DFT results

Task: estimate the PBE+D4 result for Ga3AsSb2 [P3m1] (+3% biaxial strain in the (0001) plane).
Answer: D(E) averaged from about 0.2 eV below to about 0.2 eV above EF 0.047 states/eV per atom